Calculations on a substitutional Cd impurity at the Fe site (Cd_Fe) in CaFeSbO5 (space group C2/c, no. 15) (substituted fraction x = 1/4) with optB88-vdW (remark: doubtful: it includes the strain energy of another functional's geometry) yield a ΔE_sub of 1.89 eV.
With PET-OMat-S (machine-learned potential), we obtain for a neutral H interstitial in GaAl6As6Sb (space group R3m) (42-atom cell, from the pure elements) a defect formation enthalpy ΔH_f of 1.24 eV.
With r²SCAN, we obtain for a neutral vacant N site (Va_N) (site 2 of 7) in Y3Sc2In2N7 (space group Imm2, no. 44) (relative to the pure elements, supercell of 28 atoms) a defect formation enthalpy ΔH_f of 2.71 eV.
With GGA-PBEsol, we obtain for TiNb4C4 (space group I4/m, no. 87) an elastic stiffness constant C33 of 552.8 GPa, an elastic stiffness constant C44 of 132.4 GPa, a VRH Poisson's ratio of 0.235, a longitudinal wave velocity of the polycrystalline aggregate of 7.914 km/s, a transverse wave speed c_T in a polycrystalline solid of 4.660 km/s and a Debye temperature from elastic constants of 671.9 K.
Calculations on CuSiF6 (space group P-1) with WC yield a largest atomic spin magnetic moment of 0.765 μ_B.
With HSE, we obtain for a substitutional Co impurity at the Nb site (Co_Nb) (5-fold site) in gamma-Nb4N3 (space group I4/mmm, no. 139) (substituted fraction x = 1/20) an electronic density of states near the Fermi level (within about 0.4 eV) of 0.305 states/eV per atom, a degree of spin polarisation around E_F of 1.01 %, a net spin magnetic moment per cell of 2.194 μ_B and a largest atomic spin magnetic moment of 2.092 μ_B.
With r2SCAN+SOC, we obtain for YbCuAs2(100) (space group P4/nmm, no. 129) (slab thickness = 9.7 Å) (remark: doubtful: it includes the strain energy of another functional's geometry) an E_surf of 1.12 J/m2.
Calculations on Sb substituting for S in Hg2ZnSTe2 (space group I-4m2) (1 in 5) with AM05 (remark: doubtful) yield a net spin magnetic moment per cell of 0.000 μ_B and a largest atomic spin magnetic moment of 0.000 μ_B.